amorphous In-Ga-O with In:Ga = 3:1, O atom (bonded to 4 In at 2.11 to 2.19 Å), no defects, quench #4 / r2SCAN (remark: such values missed their lab check; a learned potential made the glass) / ¹⁷O quadrupole coupling constant (C_Q): -1.07 MHz / electric field gradient asymmetry parameter: 0.76
In-Ga-Zn oxide (amorphous, 2:1:1 metal atomic ratio), O atom (bonded to 1 In, 1 Ga and 2 Zn at 1.87 to 2.18 Å), no defects, quench #1 / r2SCAN (remark: such values missed their lab check; a learned potential made the glass) / ¹⁷O quadrupole coupling constant (C_Q): -1.87 MHz / electric field gradient asymmetry parameter: 0.75
amorphous Ga-Zn-O with Ga:Zn = 5:1, O atom (bonded to 2 Ga and 1 Zn; 2.63 Å from the defect) at an O vacancy holding one H (charge -1; as H on metal; the missing O was bonded to 3 Ga; nearest metals Ga at 1.6 Å, Ga at 1.8 Å, Ga at 2.1 Å, Ga at 3.4 Å and Ga at 3.4 Å) / HSE06 on r2SCAN geometries (remark: such values missed their lab check; a learned potential made the glass; metals trap two of the electrons, and in HSE06 such forms are almost never as stable as charge +1) / ¹⁷O quadrupole coupling constant (C_Q): 4.57 MHz
amorphous form of InGaZnO₄, O atom (bonded to 1 In and 2 Ga; 2.80 Å from the defect) at an O vacancy (charge 0; the missing O was bonded to 2 Ga and 1 Zn; nearest metals Ga at 1.6 Å, Ga at 1.6 Å, Zn at 2.0 Å, Zn at 3.8 Å and In at 3.8 Å) / HSE06 on r2SCAN geometries (remark: such values missed their lab check; a learned potential made the glass) / ¹⁷O quadrupole coupling constant (C_Q): 6.57 MHz
In-Ga-Zn oxide (amorphous, 4:2:3 metal atomic ratio), O atom (bonded to 2 In and 1 Ga at 1.84 to 2.18 Å), no defects, quench #5 / r2SCAN (remark: such values missed their lab check; a learned potential made the glass) / ¹⁷O quadrupole coupling constant (C_Q): 5.74 MHz / electric field gradient asymmetry parameter: 0.07
In-Ga-Zn oxide (amorphous, 5:1:3 metal atomic ratio), O atom (bonded to 2 In and 1 Zn at 1.90 to 2.08 Å), no defects, quench #3 / r2SCAN with semicore states (remark: such values missed their lab check; a learned potential made the glass) / ¹⁷O quadrupole coupling constant (C_Q): 3.40 MHz
amorphous In-Ga-Zn oxide (In:Ga:Zn = 3:1:2), O atom (bonded to 3 In at 2.03 to 2.14 Å), defect-free, quenched sample 6 / r2SCAN (remark: such values missed their lab check; a learned potential made the glass) / ¹⁷O quadrupole coupling constant (C_Q): 5.07 MHz / electric field gradient asymmetry parameter: 0.36
In-Ga-Zn oxide (amorphous, 1:1:2 metal atomic ratio), O atom (bonded to 2 In, 1 Ga and 1 Zn at 1.88 to 2.44 Å), no defects, quench #5 / r2SCAN with semicore states (remark: such values missed their lab check; a learned potential made the glass) / ¹⁷O quadrupole coupling constant (C_Q): -3.19 MHz
amorphous In-Ga-Zn oxide (In:Ga:Zn = 2:1:2), O atom (bonded to 1 In, 1 Ga and 1 Zn at 1.80 to 2.08 Å), defect-free, quenched sample 2 / HSE06 on r2SCAN geometries (remark: such values missed their lab check; a learned potential made the glass) / ¹⁷O quadrupole coupling constant (C_Q): -5.77 MHz
In-Ga-Zn oxide (amorphous, 3:1:1 metal atomic ratio), O atom (of a hydroxyl; neighbours In at 2.23 Å (which has 6 O), In at 2.31 Å (6 O), In at 2.32 Å (7 O); H at 0.981 Å; 0.98 Å from the defect) at interstitial H (charge -1; as a hydroxyl; nearest metals In at 2.5 Å, In at 2.6 Å, In at 2.7 Å, Zn at 2.8 Å and In at 2.8 Å) / LAK on r2SCAN geometries (remark: such values missed their lab check; a learned potential made the glass; metals trap two of the electrons, and in HSE06 such forms are almost never as stable as charge +1; includes a lasting rearrangement of the glass) / ¹⁷O quadrupole coupling constant (C_Q): -5.09 MHz / electric field gradient asymmetry parameter: 0.41
In-Ga-Zn oxide (amorphous, 1:3:2 metal atomic ratio), O atom (bonded to 1 In, 2 Ga and 1 Zn; 2.87 Å from the defect) at an O vacancy (charge +2; the missing O was bonded to 1 In, 1 Ga and 1 Zn; nearest metals In at 2.4 Å, Zn at 2.4 Å, Ga at 3.2 Å, Ga at 3.3 Å and In at 3.4 Å) / r2SCAN (remark: such values missed their lab check; a learned potential made the glass; includes a lasting rearrangement of the glass) / ¹⁷O quadrupole coupling constant (C_Q): -3.02 MHz / electric field gradient asymmetry parameter: 0.81
In-Ga-Zn oxide (amorphous, 4:1:1 metal atomic ratio), O atom (bonded to 1 In and 2 Zn; 1.57 Å from the defect) at interstitial H (charge +1; as a hydroxyl; nearest metals Zn at 2.2 Å, Zn at 2.3 Å, In at 2.7 Å, In at 2.7 Å and In at 2.8 Å) / LAK on r2SCAN geometries (remark: such values missed their lab check; a learned potential made the glass; includes a lasting rearrangement of the glass) / ¹⁷O quadrupole coupling constant (C_Q): -3.46 MHz
In-Ga-Zn oxide (amorphous, 10:1:1 metal atomic ratio), O atom (bonded to 4 In; to 3 In without the defect; 3.52 Å from the defect) at an O vacancy (charge 0; the missing O was bonded to 3 In; nearest metals In at 1.7 Å, In at 2.1 Å, In at 2.1 Å, In at 3.1 Å and In at 3.6 Å) / r2SCAN (remark: such values missed their lab check; a learned potential made the glass) / ¹⁷O quadrupole coupling constant (C_Q): 3.23 MHz / electric field gradient asymmetry parameter: 0.55
amorphous form of Ga₂O₃, O atom (bonded to 3 Ga; 1.59 Å from the defect) at interstitial H (charge -1; as a hydroxyl; nearest metals Ga at 2.5 Å, Ga at 2.5 Å, Ga at 2.8 Å, Ga at 3.0 Å and Ga at 3.0 Å) / HSE06 on r2SCAN geometries (remark: such values missed their lab check; a learned potential made the glass; metals trap two of the electrons, and in HSE06 such forms are almost never as stable as charge +1; includes a lasting rearrangement of the glass) / ¹⁷O quadrupole coupling constant (C_Q): 2.34 MHz
amorphous In-Ga-Zn oxide (In:Ga:Zn = 1:3:6), O atom (bonded to 1 Ga and 3 Zn; 2.63 Å from the defect) at an O vacancy (charge 0; the missing O was bonded to 1 Ga and 3 Zn; nearest metals Zn at 2.1 Å, Zn at 2.1 Å, Zn at 2.5 Å, Ga at 2.6 Å and Ga at 3.1 Å) / HSE06 on r2SCAN geometries (remark: such values missed their lab check; a learned potential made the glass) / ¹⁷O quadrupole coupling constant (C_Q): 4.47 MHz
amorphous In-Ga-Zn oxide (In:Ga:Zn = 2:2:1), O atom (bonded to 3 Ga at 1.87 to 1.90 Å), defect-free, quenched sample 2 / r2SCAN (remark: such values missed their lab check; a learned potential made the glass) / ¹⁷O quadrupole coupling constant (C_Q): 5.78 MHz / electric field gradient asymmetry parameter: 0.35
amorphous In-Zn oxide (In:Zn = 5:1), O atom (bonded to 3 In and 1 Zn; 3.91 Å from the defect) at interstitial H (charge -1; as H on metal; nearest metals In at 1.8 Å, In at 2.6 Å, In at 2.7 Å, In at 3.0 Å and In at 3.1 Å) / r2SCAN (remark: such values missed their lab check; a learned potential made the glass; usually not the lowest form at this charge) / ¹⁷O quadrupole coupling constant (C_Q): -2.66 MHz / electric field gradient asymmetry parameter: 0.51
amorphous In-Ga-O with In:Ga = 1:1, O atom (bonded to 3 In and 1 Ga; 2.85 Å from the defect) at interstitial H (charge -1; as H on metal; nearest metals Ga at 1.7 Å, In at 2.0 Å, Ga at 3.3 Å, In at 3.3 Å and In at 3.4 Å) / HSE06 on r2SCAN geometries (remark: such values missed their lab check; a learned potential made the glass; usually not the lowest form at this charge) / ¹⁷O quadrupole coupling constant (C_Q): 2.53 MHz
In-Ga-Zn oxide (amorphous, 1:1:4 metal atomic ratio), O atom (bonded to 2 Ga and 2 Zn; 2.72 Å from the defect) at an O vacancy holding one H (charge +1; as H on metal; the missing O was bonded to 2 Ga and 1 Zn; nearest metals Zn at 1.9 Å, Ga at 1.9 Å, Ga at 1.9 Å, Ga at 3.2 Å and Ga at 3.4 Å) / HSE06 on r2SCAN geometries (remark: such values missed their lab check; a learned potential made the glass) / ¹⁷O quadrupole coupling constant (C_Q): 4.11 MHz
amorphous In-Ga oxide (In:Ga = 1:2), O atom (bonded to 2 In and 1 Ga; 3.29 Å from the defect) at interstitial H (charge -1; as a hydroxyl; nearest metals In at 2.6 Å, In at 2.7 Å, Ga at 2.9 Å, Ga at 3.0 Å and Ga at 3.2 Å) / LAK on r2SCAN geometries (remark: such values missed their lab check; a learned potential made the glass; metals trap two of the electrons, and in HSE06 such forms are almost never as stable as charge +1; includes a lasting rearrangement of the glass) / ¹⁷O quadrupole coupling constant (C_Q): 5.48 MHz
amorphous form of In₂O₃, O atom (bonded to 4 In; 2.93 Å from the defect) at interstitial H (charge -1; as H on metal; nearest metals In at 2.0 Å, In at 2.0 Å, In at 2.6 Å, In at 2.8 Å and In at 3.4 Å) / r2SCAN (remark: such values missed their lab check; a learned potential made the glass; usually not the lowest form at this charge) / ¹⁷O quadrupole coupling constant (C_Q): -2.39 MHz / electric field gradient asymmetry parameter: 0.34
amorphous Ga-Zn-O with Ga:Zn = 1:5, O atom (bonded to 1 Ga and 2 Zn at 1.85 to 1.98 Å), no defects, quench #1 / LAK on r2SCAN geometries (remark: such values missed their lab check; a learned potential made the glass) / ¹⁷O quadrupole coupling constant (C_Q): 4.45 MHz
amorphous Ga-Zn-O with Ga:Zn = 2:1, O atom (bonded to 3 Ga; 2.52 Å from the defect) at interstitial H (charge +1; as a hydroxyl; nearest metals Ga at 2.2 Å, Ga at 2.3 Å, Ga at 2.6 Å, Ga at 2.8 Å and Ga at 3.4 Å) / r2SCAN (remark: such values missed their lab check; a learned potential made the glass) / ¹⁷O quadrupole coupling constant (C_Q): 4.98 MHz / electric field gradient asymmetry parameter: 0.36